Simulation summary

| compound | system | functional | remark | log10(net TOF / s⁻¹) at 150 °C, without competing reactions | log10(net TOF / s⁻¹) at 250 °C, without competing reactions | log10(net TOF / s⁻¹) at 350 °C, without competing reactions | log10(net TOF / s⁻¹) at 450 °C, without competing reactions |
|---|---|---|---|---|---|---|---|
| a-SiO₂ with a surface OH coverage of 4.1 per nm² | reaction APTES → C9H22NO3Si* + H* (by N-H scission, opening one of the surface's Si-O bonds; APTES = (3-aminopropyl)triethoxysilane), lateral cell area 1.45 nm², under 10 Pa of gas | transition-state theory on ωB97M-V//r2SCAN+rVV10 | r2SCAN+rVV10 missed its lab check on sticking probabilities; a lower path may exist; one patch of a glass that a learned potential made; the product can fall back, so it assumes a further step that takes 1 s; the slab has a lower form; with estimated vibrations | -4.2 | -4.8 | -6.9 | -8.4 |